Simulation summary

compound	symmetry	case	functional	nuclear quadrupole coupling constant (NQCC) of gallium-69 [MHz]	integrated spin magnetization in the atom's Voronoi volume [electrons]
wurtzite GaN	P63mc	Fe on Ga's site next to Zn on Ga's site, charge 0, spin 2, about C1 symmetry, nucleus: Ga with 4 N at 1.94 to 1.96 Å, 3.2 Å from the atom with the most spin	r2SCAN on HSE06 geometries	7.76	0.017